DFT results

According to r2SCAN+rVV10, a (120) slab of ordered HgSe$_{0.25}$S$_{0.75}$ [Pmn2$_1$, No. 31] (remark: perhaps lowered by a distortion) has a surface energy of 0.28 J m⁻². At the r²SCAN level, a (01-15) slab of Ti$_2$RuIr$_2$Ge$_2$ [R3m, No. 160] (remark: may be polar) shows a surface energy of 2.10 J m⁻². According to r²SCAN, a (10-1) slab of ordered Cs$_2$Li$_2$CuGaSe$_{2.5}$S$_{1.5}$ [C2, No. 5] has a surface energy of 0.41 J m⁻². At the r²SCAN level, a (100) slab of SmBS$_3$ [Pna2$_1$, No. 33] (alternative termination) shows a surface energy of 0.97 J m⁻². According to GGA-PBEsol, a (11-1) slab of Be$_2$Co$_4$Al$_2$O$_{11}$ [C2/c, No. 15] (treated as non-magnetic) has a surface energy of 1.83 J m⁻². According to r²SCAN, a (001) slab of Ba$_2$Ag$_6$As$_5$ [I4/mmm, No. 139] has a surface energy of 0.46 J m⁻². According to r2SCAN+rVV10, a (11-20) slab of KCuSc$_2$S$_4$ [R3m, No. 160] has a surface energy of 0.79 J m⁻². At the r²SCAN level, the (111) surface of VOs [Pm-3m] shows a surface energy of 3.21 J m⁻². According to r²SCAN, a (20-23) slab of SrAs$_2$O$_6$ [P6$_3$/mcm, No. 193] has a surface energy of 0.82 J m⁻². At the r²SCAN level, a (11-20) slab of Ni$_2$ZnSi$_3$ [R3m, No. 160] (treated as non-magnetic) shows a surface energy of 1.54 J m⁻². At the r2SCAN+U+rVV10 level, a (111) slab of V$_2$Si$_2$O$_8$(OH)$_2$·H$_2$O [P-1, No. 2] shows a surface energy of 0.26 J m⁻². At the r²SCAN level, a (111) slab of CsCl-type ScCo shows a surface energy of 2.03 J m⁻².